Simulation summary

| crystal | space group | system | theory | remark | result |
|---|---|---|---|---|---|
| orthorhombic Cu5Mo | Cmmm | - | DFT-PBEsol | - | V/N 12.1 Å^3/atom |
| tetragonal HgCu2SiS4 | I-42m | - | PET-MAD-S 1.6 (machine-learned potential) | - | lowest zone-center optical phonon frequency (negative if imaginary) 44.18 cm^-1; average κ_L at 300 K 1.243 W/(m K); lattice thermal conductivity κ_⊥ (normal to c) at 300 K 1.399 W/(m K); c-axis phonon thermal conductivity κ_ph at T = 300 K 0.931 W/(m K); orientation-averaged phonon thermal conductivity at 300 K for isotopically pure material 1.248 W/(m K) |
| trigonal Sn2PtS5Se | P3m1 | - | DFT (LDA) | doubtful: it includes the strain energy of another functional's geometry | formation enthalpy -0.47 eV/atom |
| Ag2Mg2In2TeSe5 | P1 | - | HISS+SOC | - | calculated E_g^dir 1.589 eV |
| α-As2Se3 | - | -3% uniaxial strain along [001] | DFT (LDA) | doubtful: it relaxed to a cell whose proportions differ from the given one's by over 8% | E(ε) − E(0) 6.101 meV atom⁻¹; uniaxial stress (tension positive) -2.810 GPa |
| tetragonal BaClBr | P4/nmm | - | DFT (LDA) | - | calculated band-gap energy 4.47 eV |
| rhombohedral ZnCo4Nb3 | R-3m | on the lattice of Cr3Co4Zn | DFT-r2SCAN | - | average nearest-neighbour interatomic distance 2.366 Å; average first-shell bond length around the Nb site 2.585 Å |
| rock-salt LaO | Fm-3m | +1.5% biaxial strain in the (001) plane | DFT-HSE06 | - | density of states N(E) averaged over approximately E_F ± 0.2 eV 0.415 states/eV per atom; Fermi velocity averaged over the Fermi surface 8.744 10⁵ m/s |